Calculated properties

We ran RPBE on the fluorite-type cobalt disilicide (111) surface and found that its RPBE E_ads(NH₃, molecular) is -0.35 eV.
We ran RPBE on the (20-21) surface of Ba2MgSn6 [P-3m1] and found that its RPBE E_ads(NH₃, molecular) is -0.49 eV.
We ran RPBE on the (100) surface of Sc6In2O [Fm-3m] and found that its RPBE E_ads(NH₃, molecular) is -0.68 eV.
We ran RPBE on the (110) surface of Mn2VGe [Fm-3m] and found that its RPBE E_ads(NH₃, molecular) is -0.57 eV.
We ran RPBE on the (10-10) surface of Y2InSe [P63/mmc] and found that its RPBE E_ads(NH₃, molecular) is -0.73 eV.